Calculated properties

- bare (0001) face of ruthenium, full inhibitor layer of CF3COOH (bound by CF3COOH → C2O2F3* + ½ H2), 1.57 nm² cell, 6.3 molecules per nm²: r2SCAN+rVV10 largest opening diameter after removal of the most weakly bound molecule 2.1 Å, fractional surface coverage by the molecules' van der Waals spheres 0.99, widest opening diameter 0.3 Å, mean vertical distance from the surface to the molecules' topmost atoms 4.9 Å
- amorphous HfO₂ with 6.7×10¹⁴ OH/cm², full inhibitor layer of ethanethiol (bound by EtSH + OH* → C2H5S* + H2O), 1.19 nm² cell, 3.3 molecules per nm²: r2SCAN+rVV10 (remark: one patch of a glass that a learned potential made) largest opening diameter after removal of the most weakly bound molecule 5.1 Å, fractional surface coverage by the molecules' van der Waals spheres 0.74, widest opening diameter 2.4 Å, mean vertical distance from the surface to the molecules' topmost atoms 2.6 Å
- Cu₂O(100) with 5.6×10¹⁴ cm⁻² bridging OH (copper native oxide model), full inhibitor layer of butanal (bound by butanal → C4H8O*), 1.43 nm² cell, 5.6 molecules per nm²: r2SCAN+rVV10 (remark: sensitive to the site; this layer may not form) largest opening diameter after removal of the most weakly bound molecule 1.0 Å, fractional surface coverage by the molecules' van der Waals spheres 0.99, widest opening diameter 0.4 Å, mean vertical distance from the surface to the molecules' topmost atoms 5.3 Å
- bare Mo(110), full inhibitor layer of hexamethyldisilazane (bound by SiMe3(NHSiMe3) → SiC3H10N* + SiC3H9*), 1.54 nm² cell, 1.3 molecules per nm²: r2SCAN+rVV10 largest opening diameter after removal of the most weakly bound molecule 6.6 Å, fractional surface coverage by the molecules' van der Waals spheres 0.83, widest opening diameter 1.4 Å, mean vertical distance from the surface to the molecules' topmost atoms 5.6 Å
- amorphous SiO₂ with 4.1×10¹⁴ OH/cm², full inhibitor layer of acetic acid (bound by AcOH + OH* → C2H3O2* + H2O), 1.45 nm² cell, 3.4 molecules per nm²: r2SCAN+rVV10 (remark: one patch of a glass that a learned potential made; the slab has a lower form) largest opening diameter after removal of the most weakly bound molecule 7.0 Å, fractional surface coverage by the molecules' van der Waals spheres 0.60, widest opening diameter 4.5 Å, mean vertical distance from the surface to the molecules' topmost atoms 2.2 Å
- amorphous Al₂O₃ with 7.2×10¹⁴ OH/cm², full inhibitor layer of chlorotrimethylsilane (bound by SiMe3Cl + H* → SiC3H9* + HCl), 1.11 nm² cell, 2.7 molecules per nm²: r2SCAN+rVV10 (remark: one patch of a glass that a learned potential made; the slab has a lower form) largest opening diameter after removal of the most weakly bound molecule 4.8 Å, fractional surface coverage by the molecules' van der Waals spheres 0.76, widest opening diameter 3.3 Å, mean vertical distance from the surface to the molecules' topmost atoms 3.6 Å
- bare Cu(111), full inhibitor layer of methanesulfonic acid (bound by MeSO3H → CH3SO3* + ½ H2), 1.48 nm² cell, 5.4 molecules per nm²: r2SCAN+rVV10 largest opening diameter after removal of the most weakly bound molecule 2.4 Å, fractional surface coverage by the molecules' van der Waals spheres 0.98, widest opening diameter 0.8 Å, mean vertical distance from the surface to the molecules' topmost atoms 4.7 Å
- β-Si₃N₄(0001) with surface group densities of 6.0 nm⁻² (OH) and 6.0 nm⁻² (NH), full inhibitor layer of bis(dimethylamino)dimethylsilane (bound by SiMe2(NMe2)2 + H* → SiC4H12N* + C2H7N), 1.50 nm² cell, 2.0 molecules per nm²: r2SCAN+rVV10 (remark: the slab has a lower form) largest opening diameter after removal of the most weakly bound molecule 6.7 Å, fractional surface coverage by the molecules' van der Waals spheres 0.85, widest opening diameter 1.3 Å, mean vertical distance from the surface to the molecules' topmost atoms 3.9 Å
- clean C54-TiSi₂(001), full inhibitor layer of aniline (bound by aniline → C6H6N* + H*), 1.57 nm² cell, 4.5 molecules per nm²: r2SCAN+rVV10 (remark: the full layer is bonded otherwise than a lone molecule; the slab has a lower form) largest opening diameter after removal of the most weakly bound molecule 1.4 Å, fractional surface coverage by the molecules' van der Waals spheres 0.98, widest opening diameter 0.5 Å, mean vertical distance from the surface to the molecules' topmost atoms 6.7 Å
- hydroxylated m-ZrO₂(1̄11) surface (4.5 bridging OH/nm²), full inhibitor layer of trimethoxy(propyl)silane (bound by Si(nPr)(OMe)3 + H* → SiC5H13O2* + CH4O), 1.33 nm² cell, 2.3 molecules per nm²: r2SCAN+rVV10 (remark: sensitive to the site) largest opening diameter after removal of the most weakly bound molecule 5.6 Å, fractional surface coverage by the molecules' van der Waals spheres 0.91, widest opening diameter 1.0 Å, mean vertical distance from the surface to the molecules' topmost atoms 5.3 Å